crystal	system	functional	remark	shortest bond length Hf-O [Å]	longest bond length Hf-O [Å]	bond length Hf-F (to the adsorbate) [Å]
hydroxylated monoclinic HfO2(-111), with 2.3 terminal OH and 2.3 bridging OH per nm²	surface Hf atom (bonded to 6 O, and to F of the adsorbate; 1.6 Å below the adsorbate-free surface's top heavy atom; one of 2 alike) beside intact adsorbed MoF6, coverage 0.76 per nm²	r²SCAN+rVV10	partly dissociated, with a bond stretched by over 18%	2.01	2.26	2.08